Computed values

gaseous MnCp(CO)(OH2), name: aqua(carbonyl)(cyclopentadienyl)manganese
functional: ωB97M-V//ωB97X-D3(BJ)
remark: a ground state's spin is unsure
C 2p contribution to the orbital from which the electron is removed in vertical ionisation: 40 %
Mn 3d contribution to the orbital from which the electron is removed in vertical ionisation: 36 %
O 2p contribution to the orbital from which the electron is removed in vertical ionisation: 19 %
proportion of the orbital vacated on vertical ionisation lying outside the occupied shells of the free atoms: 5 %
hole-orbital RMS radius (vertical ionisation): 1.6 Å